Crystal & Case & Method & Remark & TS imaginary frequency (lower bound) [cm⁻¹] \\
\hline
(10-10) face of GaN with no preadsorbed species & etch step (*N)2(*NH)GaF → the surface without it + GaF(g) (GaF leaving; once the site has reacted with 1 HF), A_cell = 0.99 nm² & r²SCAN+rVV10 & it's only for a move to another site; the saddle may be that of another motion; so low a frequency is only rough & 30 \\